MS-PBEl run on orthorhombic In₂RhMg (Cmcm, #63) (remark: doubtful: it includes the strain energy of another functional's geometry) finished: formation energy from the elements = -0.37 eV atom⁻¹
r2SCAN run on tetragonal Ir₄In₂CaGe₄ (I4̄2m, #121) finished: formation energy from the elements = -0.53 eV atom⁻¹
LDA run on orthorhombic VTiO₄ (Pmc2₁, #26) (remark: doubtful: it includes the strain energy of another functional's geometry) finished: formation energy from the elements = -2.98 eV atom⁻¹
r2SCAN run on monoclinic Sn₂W₃TaHf₂ (Cm, #8) (remark: doubtful: it includes the strain energy of another functional's geometry) finished: formation energy from the elements = -0.04 eV atom⁻¹
PET-MAD-S 1.6 (machine-learned potential) run on triclinic PdSiGe₂P₂ (P1, #1) finished: formation energy from the elements = -0.21 eV atom⁻¹
PBEsol run on monoclinic Al₂Li₂SeTe₃ (C2, #5) finished: formation energy from the elements = -0.75 eV atom⁻¹
HSE06 run on orthorhombic SnAuPd₅Cu (Amm2, #38) finished: formation energy from the elements = -0.41 eV atom⁻¹
r2SCAN run on hexagonal Mg₆Ba₂Ge₃ (P6̄2m, #189) finished: formation energy from the elements = -0.40 eV atom⁻¹
PET-OMat-S (machine-learned potential) run on tetragonal Co₄Ir₅ (I4/mmm, #139) (remark: not the ground state) finished: formation energy from the elements = 0.06 eV atom⁻¹
LDA run on tetragonal Nb₂TaZr (P4/mmm, #123) finished: formation energy from the elements = 0.04 eV atom⁻¹
SOGGA run on trigonal SnGa₂Mn₂ (P3̄m1, #164) (remark: doubtful: it includes the strain energy of another functional's geometry) finished: formation energy from the elements = 0.03 eV atom⁻¹
PBEsol run on monoclinic Sc₆S₂Se (C2/m, #12) finished: formation energy from the elements = -1.17 eV atom⁻¹
r2SCAN run on monoclinic CoCu₂SiO₅ (C2/m, #12) finished: formation energy from the elements = -1.56 eV atom⁻¹
r2SCAN+D4+SOC run on orthorhombic AlIn₄P₄Sb (Imm2, #44) (remark: doubtful: it includes the strain energy of another functional's geometry) finished: formation energy from the elements = -0.36 eV atom⁻¹
HSE06 run on MgHgZnCdS4 (Pm) finished: formation energy from the elements = -0.85 eV atom⁻¹
PBEsol run on monoclinic GaFrS₂ (C2/c, #15) finished: formation energy from the elements = -1.05 eV atom⁻¹
SCAN run on Pb4CdTe5 (Immm) (remark: doubtful: it includes the strain energy of another functional's geometry) finished: formation energy from the elements = -0.36 eV atom⁻¹
PBEsol run on hexagonal Ag₃CuPd₆Sr₂ (P6̄m2, #187) finished: formation energy from the elements = -0.32 eV atom⁻¹
r2SCAN+rVV10 run on Ca3Sn5GeP6 (Cm) finished: formation energy from the elements = -0.58 eV atom⁻¹
SOGGA11 run on tetragonal DyLiCs₂Br₆ (P4/mmm, #123) (remark: doubtful: it includes the strain energy of another functional's geometry) finished: formation energy from the elements = -1.45 eV atom⁻¹
rVV10 run on trigonal InAgP₂Se₆ (P3̄1c, #163) finished: formation energy from the elements = -0.19 eV atom⁻¹
r2SCAN run on tetragonal RuYSi (P4/nmm, #129) finished: formation energy from the elements = -0.90 eV atom⁻¹
MACE-MPA-0 (machine-learned potential) run on ZrNbMn2 (P4/mmm) finished: formation energy from the elements = -0.11 eV atom⁻¹
PBEsol run on orthorhombic CoIr₆Ru₅ (Immm, #71) finished: formation energy from the elements = -0.01 eV atom⁻¹
LDA run on cubic Al₂RhRu (Fm3̄m, #225) (remark: doubtful: it includes the strain energy of another functional's geometry) finished: formation energy from the elements = -0.91 eV atom⁻¹
HSE06 run on orthorhombic Cd₂Pd₃Ag₃ (Fmmm, #69) (remark: doubtful: it includes the strain energy of another functional's geometry) finished: formation energy from the elements = -0.32 eV atom⁻¹
r2SCAN run on orthorhombic W₂BC₂ (Imm2, #44) finished: formation energy from the elements = 0.49 eV atom⁻¹
LDA run on tetragonal Al₂GaCo₃ (P4/mmm, #123) (remark: doubtful: it includes the strain energy of another functional's geometry) finished: formation energy from the elements = -0.59 eV atom⁻¹
r2SCAN run on K2PdTe2 (Cmc21) finished: formation energy from the elements = -0.93 eV atom⁻¹
r2SCAN run on monoclinic PdHf₂Si₂ (C2/m, #12) finished: formation energy from the elements = -0.89 eV atom⁻¹
LDA run on tetragonal iron disilicide (remark: doubtful: it includes the strain energy of another functional's geometry) finished: formation energy from the elements = -0.44 eV atom⁻¹ [measured: formation enthalpy -77.8 kJ/mol (tetragonal)]
PBEsol run on Ba6MoWO12 (R-3) finished: formation energy from the elements = -2.71 eV atom⁻¹